Calculated properties

Calculations on melt-quenched amorphous Sb32Se68 (at.%) with r²SCAN+rVV10 yield a dens. of 4.928 g/cm^3 and an average coordination number of 2.365.